At the r²SCAN level, Y substituting for Sr in BaSrTiNbO6 (F-43m) (1 in 4) (remark: doubtful: the k-mesh, or the interpolation on it, may be too coarse) shows a N(E) within ~0.4 eV of EF of 0.243 states/eV per atom.
At the r²SCAN level, Zr substituting for Hf in Hf2Pt9Zn (P4/mmm) (1 in 8) shows a N(E) within ~0.4 eV of EF of 0.497 states/eV per atom.
According to r2SCAN+rVV10, Sn substituting for Co in MnCo2Ge (Fm-3m) (1 in 16) has a N(E) within ~0.4 eV of EF of 0.316 states/eV per atom, a degree of spin polarisation around EF of 38.39 %, a total spin magnetic moment of the cell of 44.67 μ_B and a largest atomic spin magnetic moment of 3.439 μ_B.
At the LDA level, Sc6TeSe (Amm2) shows a N(E) within ~0.4 eV of EF of 1.165 states/eV per atom.
According to GGA-PBEsol, substitutional Mn on the Si site (MnSi) in β1-Ni₃Si (1 in 8) has a N(E) within ~0.4 eV of EF of 0.775 states/eV per atom, a degree of spin polarisation around EF of 4.11 %, a total spin magnetic moment of the cell of 5.344 μ_B and a largest atomic spin magnetic moment of 3.119 μ_B.
According to GGA-PBEsol, Li substituting for Pd (next to 4 Hf and 8 Pd) in HfMnPd6 (P4/mmm) (1 in 24) has a N(E) within ~0.4 eV of EF of 0.624 states/eV per atom, a degree of spin polarisation around EF of 16.13 %, a total spin magnetic moment of the cell of 16.52 μ_B and a largest atomic spin magnetic moment of 3.958 μ_B.
According to AM05, a neutral O vacancy defect (VO) (next to 2 Nb) in Nb₃Ca₂O₈ (C2/m, no. 12) (26-atom cell) has a N(E) within ~0.4 eV of EF of 0.293 states/eV per atom.
According to HSEsol, AlPtCa (Pnma, no. 62) has a N(E) within ~0.4 eV of EF of 0.410 states/eV per atom.
At the r2SCAN+SOC level, substitutional Ag on the Rh site (Ag_Rh) in L12 Rh₃V (1 in 24) shows a N(E) within ~0.4 eV of EF of 0.724 states/eV per atom.
According to r²SCAN, substitutional Ag on the Pt site (AgPt) (site 2 of 2) in Pt₂IrLa₃ (C2/m, no. 12) (1 in 12) has a N(E) within ~0.4 eV of EF of 0.605 states/eV per atom.
According to r²SCAN, AgLa₃N (Cmcm, no. 63) has a N(E) within ~0.4 eV of EF of 0.860 states/eV per atom.
At the GGA-PBEsol level, HfZr2TiN4 (C2/m) shows a N(E) within ~0.4 eV of EF of 0.367 states/eV per atom.
According to r2SCAN+D3(BJ), ZrHfSeTe₃ (Cm, no. 8) has a N(E) within ~0.4 eV of EF of 0.184 states/eV per atom.
According to HSE, a neutral Ti vacancy in Zr3Ti2Pt3 (P63/mcm) (32-atom cell) has a N(E) within ~0.4 eV of EF of 0.645 states/eV per atom.
At the vdW-DF-cx level, a neutral Rh vacancy defect (VRh) in SnPdRh₂ (I4/mmm, no. 139) (32-atom cell) shows a N(E) within ~0.4 eV of EF of 1.067 states/eV per atom.
According to GGA-PBEsol, VHfO₄ (P2/c, no. 13) has a N(E) within ~0.4 eV of EF of 0.324 states/eV per atom, a degree of spin polarisation around EF of 96.50 % and a largest atomic spin magnetic moment of 0.799 μ_B.